DFT results

crystal & case & functional & remark & deepest penetration of the xenon projectile beneath the uppermost slab atom (negative if it stays above that atom) [Å] & nearest approach of the impinging particle to any platinum atom [Å] & max. recoil energy (target Pt atoms) [eV] \\
\hline
bare Pt(111) slab & one impact of a neutral 6.8 eV Xe atom, incident at 30° from the normal, on a line that passes 1.27 Å from Pt at the top and 1.59 Å from Pt at the top, slab at 0 K & r²SCAN molecular dynamics & one trajectory, not a mean & -1.70 & 2.16 & 1.93 \\